First-principles data

Task: estimate the RPBE-D3//r²SCAN+rVV10 result for HfCl4 adsorbed on InP(100)-(2×2), ending in P dimers with one H each (coverage 0.72 per nm², intact) (remark: not checked against measurements).
Answer: adsorption energy (negative if bound) -1.10 eV

Task: estimate the DFT (r2SCAN) result for a substitutional chlorine impurity (ClSi) in diamond cubic Si (charge state +1) (remark: rough, as its electronic state depends on the k-points; rough, as an atom is too loosely held to be harmonic; its structure depends on the supercell's size).
Answer: radial force constant of the shortest Cl–Si pair 2.9 eV/Å² and bond-stretching force constant between chlorine and each of its 2nd to 4th closest silicon atoms -0.3 eV/Å²

Task: estimate the scalar-relativistic CCSD(T) result for an isolated pair of neutral Ti and Lu atoms (lowest electronic state found, spin-unrestricted) (remark: less sure, as one determinant describes the pair poorly; unlike r2SCAN's).
Answer: number of spin-up minus spin-down electrons with the atoms 2 Å apart 1

Task: estimate the r²SCAN+rVV10 result for one Sc atom on free-standing graphene with a divacancy (remark: this method missed its lab check).
Answer: −ΔE_ads at the most stable site, relative to the free atom 5.89 eV, transition-state energy for penetration relative to the free atom -4.81 eV, lowest-energy-site energy with respect to bulk scandium -1.69 eV, energy at the through-sheet saddle point with respect to bulk scandium -0.61 eV, ΔE at the most stable site, relative to an adatom on the defect-free sheet -4.33 eV and energy relative to an adatom on the pristine sheet at the transition state for passing through -3.25 eV

Q: What does r²SCAN+rVV10 give for Ca-Zr co-doped wurtzite AlN with 8.33% Ca and 8.33% Zr on the cation sites ((0001) thin film under +2% biaxial strain, one quasirandom Al40Ca4Zr4N48 supercell)?
A: The ECN of Al is 3.9, the average bond length of Al is 1.918 Å, the ECN of Ca is 4.1, the average bond length of Ca is 2.277 Å, the ECN of Zr is 4.1 and the average bond length of Zr is 2.087 Å.

Task: estimate the r²SCAN with HSE06 band edges result for a copper-on-aluminum substitution (CuAl) in normal spinel MgAl2O4 (remark: such peaks were too low in GaN; this method missed its lab check on levels).
Answer: peak photon energy emitted if electron capture by the 0 charge state is radiative 2.56 eV

Q: What does scalar-relativistic r²SCAN give for the isolated neutral As–In diatomic system (energetically lowest electronic state obtained)?
A: The energy of the highest occupied orbital at an internuclear distance of 0.3 Å is -2.73 eV, the energy of the highest occupied orbital at an internuclear distance of 0.35 Å is -2.57 eV, the energy of the highest occupied orbital at an internuclear distance of 0.4 Å is -2.78 eV, the energy of the highest occupied orbital at an internuclear distance of 0.45 Å is -2.29 eV, the energy of the highest occupied orbital at an internuclear distance of 0.5 Å is -2.06 eV and the energy of the highest occupied orbital at an internuclear distance of 0.6 Å is -2.67 eV.

Task: estimate the r²SCAN+rVV10 result for polar orthorhombic (Pca21) HfO2 with Ba on 3.12% of the cation sites and compensating vacancies on 1.56% of the O sites ((111) film at +1% biaxial strain, one quasi-random Hf31BaO63 cell, uniform polarization reversal through the tetragonal structure) (remark: the tetragonal structure is distorted).
Answer: average anion displacement during polarization switching, measured against the cations 0.513 Å and path-averaged dynamical charge of the anion -1.95 e

Q: What does ωB97M-V/SMD//B3LYP-D4 give for the third intermediate in the aqueous cleavage of the Si-N bond of Si(NH2)3-N(SiH3)2 (a cluster model of silicon nitride) by H2SO4 (3 further explicit waters, etchant at 1 mol/L, its parts already together, associative path; at this point: adduct)?
A: The Si(central)–N(leaving) Wiberg index is 0.74, the intrinsic atomic orbital partial charge on the central silicon atom is 1.76 e, the IAO partial charge of the leaving nitrogen atom is -1.34 e and the Wiberg bond order of the new Si–O bond is 0.82.

Task: estimate the rev-vdW-DF2 result for CH2C(CH2)O adsorbed on Ir(111).
Answer: closest C(ads)–Ir(surf) contact 2.15 Å, closest O(ads)–Ir(surf) contact 2.07 Å, carbon–hydrogen bond length in the adsorbate 1.09 Å, carbon–carbon bond length in the adsorbate 1.46 Å and carbon–oxygen bond length in the adsorbate 1.32 Å

Task: estimate the ωB97M-V//ωB97X-D3(BJ) result for gaseous SiMe2(OH) (name: hydroxodimethylsilicon).
Answer: r_rms of the orbital vacated on vertical ionisation 1.7 Å

Q: What does LAK on r²SCAN geometries give for an O atom (neighbours In at 2.13 Å (which has 6 O), In at 2.16 Å (6 O), In at 2.17 Å (6 O), In at 2.35 Å (6 O); 2.87 Å from the defect) at interstitial H (charge -1; as H on metal; nearest metals In at 1.8 Å, In at 2.2 Å, In at 2.5 Å, In at 3.0 Å and In at 3.2 Å) in amorphous indium gallium oxide with an atomic In:Ga ratio of 2:1 (remark: such values missed their lab check; a learned potential made the glass; usually not the lowest form at this charge; includes a lasting rearrangement of the glass)?
A: The ¹⁷O quadrupolar coupling constant C_Q is 2.19 MHz and the asymmetry ηQ of the quadrupole coupling tensor is 0.86.

Task: estimate the r²SCAN-D4//ωB97X-D3(BJ) result for the gas-phase ligand exchange Rh(CH2CHCH2)(CO)2 + Si2H6 → RhH(CO)2 + CH2CHCH2SiH2SiH3 (remark: not checked against measurements; a lower saddle may exist).
Answer: H(TS) − ΣH(isolated starting reactants) at 298 K for step 1 of 2 on the singlet path -9.6 kJ/mol

Task: estimate the RPBE result for Ru [P63/mmc, No. 194] (pure shear stress on the (0001) plane in the [1-100] direction).
Answer: true stress in shear at 17.5% strain 8.64 GPa

Q: What does optB88-vdW//r²SCAN+rVV10 give for the reaction Hf(NO3)4 → Hf(NO3)3* + NO3* on hydroxylated m-ZrO2(-111), bridging OH coverage 4.5 nm⁻² (1.33 nm² periodic slab model) (remark: r2SCAN+rVV10 missed its lab check on barriers; a higher saddle may lie on the way)?
A: The ETS relative to the separated reactants is -2.71 eV.

Task: estimate the transition-state theory on ωB97M-V//PBE0-D3(BJ) result for the gas-phase reaction SiH3(NEt2) + NH3 → SiH2(NH2)(NEt2) + H2 (remark: not checked against measurements; the barrier from the reactants' complex may be much higher).
Answer: log10(k′/s⁻¹), with k′ the pseudo-first-order rate constant at 100 Pa co-reactant and 200 °C -14.4, log10(k′/s⁻¹), with k′ the pseudo-first-order rate constant at 100 Pa co-reactant and 300 °C -11.6 and log10(k′/s⁻¹), with k′ the pseudo-first-order rate constant at 100 Pa co-reactant and 400 °C -9.5

Q: What does r²SCAN+rVV10 give for t-phase HfO2 (P42/nmc) with 6.25% Sc (cation-site basis) and 1.56% compensating O vacancies (O-site basis) (epitaxial constraint: polar phase (001), biaxial strain -1%, orientation of lowest energy for this phase, 1 SQS, Hf30Sc2O63)?
A: The mean BEC of Sc is 3.95 e, the mean BEC of Hf is 5.26 e and the mean BEC of O is -2.63 e.

Task: estimate the a collision-limit estimate on ωB97M(2)//PBE0-D3(BJ) result for the gas-phase reaction [Sc(OiPr)3]2 → 2 Sc(OiPr)3 (remark: not checked against measurements).
Answer: common logarithm of an upper bound on the high-pressure-limit rate constant in s⁻¹ at 200 °C -9.0, common logarithm of an upper bound on the high-pressure-limit rate constant in s⁻¹ at 300 °C -3.3 and common logarithm of an upper bound on the high-pressure-limit rate constant in s⁻¹ at 400 °C 0.6

Q: What does r²SCAN+rVV10 give for polar orthorhombic Hf0.5Zr0.5O2 (space group 29) with a cation-site Ce fraction of 18.8% (unstressed, disorder represented by a single Hf13Zr13Ce6O64 quasirandom cell)?
A: The Bader charge of Ce (average) is 2.41 e, the Bader charge of Hf (average) is 2.73 e, the Bader charge of Zr (average) is 2.69 e and the Bader charge of O (average) is -1.33 e.

Task: estimate the r²SCAN+rVV10//rev-vdW-DF2 result for the reaction 3/2 [RhCl(PF3)2]2(g) + 11/2 SiH4(g) → Rh3Si4(s) + 6 PF3(g) + 3/2 SiCl2(g) + 11 H2(g) (remark: this method missed its lab check, putting depositions too far uphill).
Answer: electronic energy of reaction -0.88 eV, reaction Gibbs energy at 200 °C with all gaseous species at partial pressures of 1 bar -8.98 eV, reaction Gibbs energy at 300 °C with all gaseous species at partial pressures of 1 bar -10.49 eV and reaction Gibbs energy at 400 °C with all gaseous species at partial pressures of 1 bar -12.00 eV

Task: estimate the rev-vdW-DF2 result for an ordered monolayer of the thiol C11H22S (R-SH → RS* + ½ H2, R = undec-10-enyl) on bare Mo(110) (4.77 molecules per nm², 1 per cell) (remark: this kind of calculation missed its lab check; such tilts were far too large).
Answer: angle between the chain axis and the surface normal 34 °

Q: What does r²SCAN+rVV10 give for a surface Al atom (bonded to 6 Ru and 4 Al, and to Cl of the adsorbate; 0.1 Å below the adsorbate-free surface's top heavy atom; one of 2 alike) beside reacted InCl3 (split into ClIn (on Ru) and 2 × Cl (on Al and Ru)) on bare RuAl(110) (coverage 1.00 per nm²) (remark: other products may be lower)?
A: The shortest Al–Ru bond length is 2.51 Å, the longest Al-Ru bond distance is 2.64 Å, the minimum bond distance r_min(Al–Al) is 2.90 Å, the longest Al–Al bond length is 2.98 Å and the length of the Al-Cl bond to the adsorbed species is 2.42 Å.

Q: What does r²SCAN+rVV10 give for the band of the skeletal bend at N bonded to two C and Hf (mixed with the skeletal bend at Hf bonded to two N and two O; 2 modes per cell) at the reacting site after the step O-H* + O-Hf(NEtMe)3* → (O)2Hf(NEtMe)2* + HNEtMe (earlier: Hf(NEtMe)4 binds at O-H and loses NEtMe as HNEtMe) on a-SiO2 terminated by OH at an areal density of 4.1 nm⁻² (slab model with a cell area of 1.5 nm²) (remark: not checked against measurements; one small patch, and a learned potential made the glass; the product may have lower forms)?
A: The out-of-plane IR intensity per cell is 8.6 km/mol.

Task: estimate the ωB97X-D3(BJ) result for gaseous PH(OMe) (name: hydrido(methoxo)phosphorus).
Answer: zero-point vibrational energy 1.374 eV, harmonic frequency of the softest vibrational mode 56 1/cm and largest harmonic wavenumber 3163 1/cm